First-principles data

Compound, Space group, Case, Method, Remark, Result
wurtzite AlN, P63mc, "interstitial Ag, in the growth that favours it most, with chemical potentials relative to the elements of 0 eV for Ag", r2SCAN with HSE06 band edges, a lower state may be missing; the defect may not keep this charge in a larger cell; an unsure finite-size correction; not checked against measurements, "formation energy (charge +3, Fermi level at VBM) 4.47 eV"
bond scission in MoO2Br2* yielding MoO2Br* + Br* on hexagonal MoSi2(10-11) terminated by Si atoms, -, -, harmonic transition-state theory on optB88-vdW//rev-vdW-DF2, the same calculation in rev-vdW-DF2 missed its lab check on barriers, decadic logarithm of the forward rate coefficient in s⁻¹ at 200 °C 11.9; decadic logarithm of the forward rate coefficient in s⁻¹ at 300 °C 12.0; decadic logarithm of the forward rate coefficient in s⁻¹ at 400 °C 12.1; reactive sticking coefficient at 300 °C (log10) 0.0
abstraction PtCl2(CO)2(g) + H(g) → PtCl(CO)2(g) + HCl(g), -, -, transition-state theory with Eckart tunneling on ωB97M-V//ωB97X-D3(BJ), "not checked against measurements; in ωB97M-V at 300 °C it's limited by collisions, so only an upper bound; overstated, as the saddle lies below the reactants; strong spin-orbit coupling is left out", base-10 logarithm of the limiting high-pressure rate constant k∞ in cm³ molecule⁻¹ s⁻¹ at 100 °C -8.7; base-10 logarithm of the limiting high-pressure rate constant k∞ in cm³ molecule⁻¹ s⁻¹ at 200 °C -8.6; base-10 logarithm of the limiting high-pressure rate constant k∞ in cm³ molecule⁻¹ s⁻¹ at 300 °C -8.6; base-10 logarithm of the limiting high-pressure rate constant k∞ in cm³ molecule⁻¹ s⁻¹ at 400 °C -8.5
an extra Ru atom in amorphous TiB2, -, "relaxed from the largest voids, mean over sites", RPBE on r2SCAN geometries, the same calculation in r2SCAN missed its lab check; a learned potential made the glass; the glass settled further at some sites; a lower path may be missing; single hops understate the barrier to diffusion, smallest single-jump activation barrier 2.16 eV; solution energy at the easiest hop's saddle against bulk Ru 1.15 eV
acid dissociation [Co(CH2N5)(H2O)5]⁺(aq) ⇌ [Co(CH2N5)(OH)(H2O)3](aq) + H2O + H⁺(aq), -, "ligand, in any protonation state: 5-aminotetrazolate", ωB97M-V/SMD//B3LYP-D4 with 12 explicit outer waters, this method missed its lab check; the method's mean absolute error on like measurements is 1.6 log units, "dissociation constant (pKa, 25 °C) 12.5; standard Gibbs free energy change for the reaction at 25 °C 71.2 kJ mol⁻¹"
"Ru(0001) B step with a triangular microfacet, Co at every third edge position and a single Ru adatom at it", -, -, transition-state theory on r2SCAN+rVV10 with PBEsol's prefactor, "this method missed its lab check on barriers; the program warned about an electronic state; functionals disagree on its spin; the added element's arrangement is assumed; the prefactor is assumed, and may be tenfold off", rate constant k(25 °C) per path for descent of the step by the exchange mechanism 1.7e+09 s⁻¹; rate constant k(100 °C) per path for descent of the step by the exchange mechanism 7.7e+09 s⁻¹; rate constant k(250 °C) per path for descent of the step by the exchange mechanism 4.5e+10 s⁻¹; rate constant k(400 °C) per path for descent of the step by the exchange mechanism 1.2e+11 s⁻¹
gaseous NbBr5, -, name: niobium pentabromide, binary-encounter-Bethe (BEB) theory on Hartree-Fock orbitals with an ωB97M-V threshold, not checked against measurements; Hartree-Fock's electronic state may differ from DFT's, total EI cross section (100 eV) 21.4 Å²; total EI cross section (200 eV) 16.2 Å²; total EI cross section (500 eV) 9.16 Å²; total EI cross section (1000 eV) 5.47 Å²
CCCHCHCH ring adsorbed on Mo(111), -, -, rev-vdW-DF2, -, q_Bader(ads) -1.61 e; Δφ on adsorption at 1.2 nm² per adsorbate -0.27 eV; upper end of the adsorbate's harmonic vibrational spectrum 3105 cm⁻¹
clean CoSi2(111) surface with Si–Co–Si trilayer termination, -, "reacted Co2(CO)8 (split into 2 × C4CoO4 (on Co and Si)), at a coverage of 0.91/nm²", r2SCAN on r2SCAN+rVV10 geometries, other products may be lower, work function with the adsorbate present 5.21 eV
Ta(NH2)F3/ε-TaN(10-11) (N-terminated surface), -, -, rev-vdW-DF2, -, largest N-H bond length inside the adsorbate 1.03 Å
gaseous IrCp(CO)(py), -, name: carbonyl(cyclopentadienyl)(pyridine)iridium, B2GP-PLYP-D3(BJ)//ωB97X-D3(BJ), not checked against measurements, ionization energy without geometry relaxation 6.11 eV; adiabatic ionisation energy 6.01 eV; vertical first electron affinity 0.05 eV; adiabatic electron affinity 0.40 eV; vertical detachment energy of the anion 0.47 eV
elementary step CH3C(O)CHC(CH2)O* + * → CH2C(O)CHC(CH2)O* + H* on Pt(111), -, -, RPBE//rev-vdW-DF2, -, reaction barrier measured from the adsorbed reactant 1.20 eV
H interstitial in amorphous Ga-Zn-O (Ga:Zn = 5:1), -, "averaged over samples, Fermi level at EC, chemical potential from ½H2", r²SCAN, "a learned potential made the glass; the activation energy is too high, to judge by measurements", "sum of the lowest formation energy and the long-range migration barrier, charge +1 0.80 eV"
wurtzite GaN, P63mc, "Si on N's site, net spin 1 μB at charge +4 and 0 μB at charge +3, in a metastable form at charge +4", HISS, "it has rearranged away from the named sites; one charge is never the lowest (negative U); the same atoms are lower as another defect; an unsure charge correction; such barriers missed their lab check, and real ones can be far lower", "classical electron-capture energy barrier from the crossing of the configuration-coordinate curves, initial charge +4 2.07 eV; Marcus electron-capture barrier, q = +4 1.88 eV; ΔEb for hole capture, q = +3 (classical, from potential energy curves along the configuration coordinate) 0.04 eV; hole capture barrier from Marcus theory (initial charge state +3) 0.03 eV"
gas-phase dissociation Hdmpd⁺ → (CH3)2CCHCCH2 + CH3⁺, -, "parent molecule: 2,4-dimethyl-1,3-pentadiene", ωB97M-V//ωB97X-D3(BJ), not checked against measurements, energy of dissociation at 0 K 5.58 eV
an isolated pair of neutral Be and Te atoms, -, "lowest electronic state found, head-on collision, by centre-of-mass energy", scalar-relativistic LDA, not checked against measurements, r_min(E = 1 eV) 1.560 Å; r_min(E = 3 eV) 1.487 Å; r_min(E = 10 eV) 1.323 Å; r_min(E = 30 eV) 1.087 Å; r_min(E = 100 eV) 0.806 Å; r_min(E = 300 eV) 0.586 Å
Si(CH3)3(N(C(CH3)(NCH3))(CH3)) in the adsorbed state on the (111) face of Cu, -, -, r2SCAN+rVV10//rev-vdW-DF2, the same calculation in rev-vdW-DF2 missed its lab check, "chemisorption or physisorption energy (negative if bound) -1.27 eV; formation energy with CH4(g), NH3(g), SiH4(g) and H2(g) as reference species 4.31 eV"
"tetragonal Hf0.5Zr0.5O2:Ge (P42/nmc, Ge at 6.25% of cations)", -, "epitaxially strained to the (001) plane of the polar phase at -2% biaxial strain, in its own lowest-energy orientation, single Hf15Zr15Ge2O64 SQS", HSE06 on r2SCAN+rVV10 geometries, the same calculation in r2SCAN+rVV10 missed its lab check, energy above the polar Pca2_1 film -1.8 meV per formula unit
amorphous Ga-Zn-O with Ga:Zn = 1:2, -, "Zn atom (bonded to 4 O at 1.92 to 2.12 Å), defect-free, melt-quenched sample 1", r2SCAN with semicore states, such values missed their lab check; a learned potential made the glass, ⁶⁷Zn quadrupole coupling constant (C_Q) -21.0 MHz
the gas-phase reaction FeCpEt(CO)2 → FeCpEt(CO) + CO, -, -, a collision-limit estimate on ωB97M-V//PBE0-D3(BJ), not checked against measurements; a ground state's spin is unsure, upper limit of log10 k∞ (k∞ in s⁻¹) at 200 °C 5.5; upper limit of log10 k∞ (k∞ in s⁻¹) at 300 °C 7.6; upper limit of log10 k∞ (k∞ in s⁻¹) at 400 °C 9.1
water-solvated [Ti(C3H6NO2)(OH)3(H2O)] complex, -, "distorted octahedral, singlet, ligand bound by 1 amine N and 1 carboxyl O; ligand, in any protonation state: β-alaninate", ωB97M-V/SMD//B3LYP-D4 with no outer waters, -, HOMO energy -10.088 eV; E(LUMO) (may correspond to a diffuse state) 0.531 eV; continuum-model energy of solvation -193.1 kJ mol⁻¹; dipole moment μ 17.07 D
amorphous Ga-Zn-O with Ga:Zn = 2:1, -, "O atom (neighbours Ga at 1.80 Å (which has 4 O), Zn at 1.88 Å (4 O), Ga at 2.02 Å (5 O)), defect-free, melt-quenched sample 1", HSE06 ΔSCF on r2SCAN geometries, not checked against measurements; a learned potential made the glass, ΔBE(O 1s) relative to the O mean in the defect-free film -0.10 eV
SiGe (F-43m) with Tl on 6.25% of the Si sites (1.5×10²¹ cm⁻³), -, "ordered alloy, periodic array of neutral dopants, at the undoped r2SCAN lattice, no spin-orbit coupling", HSE06 on r2SCAN geometries, this method missed its lab check, "optical mass m_opt of the pristine host in the rigid-band approximation (RBA) at equivalent hole doping 0.349 mₑ; unscreened plasma frequency ħω_p (rigid-band model of the undoped host, same hole density) 2.41 eV"
the gas-phase reaction Ti(CF3)(OMe)3 → Ti(CF3)(OMe)2 + OMe, -, -, PBE0-D3(BJ), -, Ti-O bond length to the leaving ligand in the reactant 1.765 Å; total Wiberg-Mayer bond order to the leaving ligand 1.05; relaxed force constant (1/compliance constant) of the scissile bond 404 N/m; Bader charge of the leaving ligand in the reactant -0.55 e; vertical electronic dissociation energy (unrelaxed fragments) 459 kJ mol⁻¹